Simulation summary

* H_i in a-In-Ga-Zn-O (In:Ga:Zn = 1:3:6), average over samples: HSE06 (relaxed in HSE06) (remark: a learned potential made the glass; the activation energy is too high, to judge by measurements) percolation threshold energy for long-range hopping above the most stable site, charge state +1 1.24 eV
* an O vacancy in amorphous In-Ga-Zn oxide (In:Ga:Zn = 2:1:1), 171-atom sample no. 1: HSE06 (remark: a learned potential made the glass; not checked against measurements; corrected for the glass's own relaxation) percolation threshold energy for long-range hopping above the most stable site, charge state +2 1.50 eV
* amorphous Ga₂O₃ containing an H_i defect, realization no. 6 of the 180-atom cell: r2SCAN (remark: a learned potential made the glass; the activation energy is too high, to judge by measurements) percolation threshold energy for long-range hopping above the most stable site, charge state +1 1.67 eV
* an O vacancy in amorphous In-Zn oxide (In:Zn = 1:1), 162-atom sample no. 6: HISS (remark: a learned potential made the glass; not checked against measurements) percolation threshold energy for long-range hopping above the most stable site, charge state +2 1.26 eV
* O-site vacancy in amorphous quaternary In–Ga–Zn–O, In:Ga:Zn = 3:2:1, average over samples: HSE06 (remark: a learned potential made the glass; not checked against measurements) percolation threshold energy for long-range hopping above the most stable site, charge state +2 1.38 eV
* interstitial H in amorphous In-Ga-Zn oxide (In:Ga:Zn = 2:3:1), mean over samples: r2SCAN (remark: a learned potential made the glass; the activation energy is too high, to judge by measurements) percolation threshold energy for long-range hopping above the most stable site, charge state +1 1.40 eV
* oxygen vacancy in amorphous mixed Ga–Zn oxide, metal ratio Ga:Zn = 1:1, realization no. 1 of the 162-atom cell: r2SCAN (remark: a learned potential made the glass; not checked against measurements) percolation threshold energy for long-range hopping above the most stable site, charge state +2 1.77 eV
* interstitial hydrogen in low-density amorphous InGaZnO₄ (5.53 g/cm³), realization no. 1 of the 168-atom cell: r2SCAN (remark: a learned potential made the glass; the activation energy is too high, to judge by measurements) percolation threshold energy for long-range hopping above the most stable site, charge state +1 1.25 eV
* interstitial H in amorphous Ga-Zn oxide (Ga:Zn = 5:1), 174-atom sample no. 1: HSE06 (relaxed in HSE06) (remark: a learned potential made the glass; the activation energy is too high, to judge by measurements) percolation threshold energy for long-range hopping above the most stable site, charge state +1 1.41 eV
* an O vacancy in amorphous In-Ga oxide (In:Ga = 1:5), 180-atom sample no. 1: HSE06 (remark: a learned potential made the glass; not checked against measurements) percolation threshold energy for long-range hopping above the most stable site, charge state +2 1.65 eV
* an O vacancy in amorphous In-Ga-Zn oxide (In:Ga:Zn = 1:2:1), 171-atom sample no. 5: HSE06 (remark: a learned potential made the glass; not checked against measurements; corrected for the glass's own relaxation) percolation threshold energy for long-range hopping above the most stable site, charge state +2 1.61 eV
* O-site vacancy in amorphous quaternary In–Ga–Zn–O, In:Ga:Zn = 1:3:2, realization no. 5 of the 168-atom cell: HSE06 (relaxed in HSE06) (remark: a learned potential made the glass; not checked against measurements) percolation threshold energy for long-range hopping above the most stable site, charge state +2 1.62 eV
* an O vacancy in amorphous In-Ga-Zn oxide (In:Ga:Zn = 4:1:1), 174-atom sample no. 3: HSE06 (remark: a learned potential made the glass; not checked against measurements) percolation threshold energy for long-range hopping above the most stable site, charge state +2 1.02 eV
* H_i in a-In-Ga-Zn-O (In:Ga:Zn = 5:1:3), realization no. 3 of the 168-atom cell: HSE06 (remark: a learned potential made the glass; the activation energy is too high, to judge by measurements) percolation threshold energy for long-range hopping above the most stable site, charge state +1 1.42 eV
* O-site vacancy in amorphous quaternary In–Ga–Zn–O, In:Ga:Zn = 1:4:1, realization no. 2 of the 174-atom cell: r2SCAN (remark: a learned potential made the glass; not checked against measurements) percolation threshold energy for long-range hopping above the most stable site, charge state +2 1.17 eV
* oxygen vacancy in amorphous mixed In–Ga oxide, metal ratio In:Ga = 1:1, realization no. 3 of the 180-atom cell: r2SCAN (remark: a learned potential made the glass; not checked against measurements; corrected for the glass's own relaxation) percolation threshold energy for long-range hopping above the most stable site, charge state +2 1.76 eV